With r2SCAN, we obtain for a neutral Sc vacancy in Sc2FePt [Fm-3m] (32-atom cell) a density of states N(E) averaged over approximately EF ± 0.4 eV of 0.485 states/eV per atom.